Calculations on a Mo(110)/monoclinic HfO$_2$(010)/Mo(110) heterostructure with 5.6 added O atoms per nm² and Ge replacing one Hf atom (2.8 Å from the electrode surface plane at interface 1, coordinated by 7 O, 9.4×10¹³ cm⁻²) with DFT-PBEsol (remark: one site in one model; includes another atom's leaving its site; not checked against measurements) yield a formation energy with the Fermi level aligned to that of the electrode, using Ge and hcp Hf as reference states of 5.20 eV.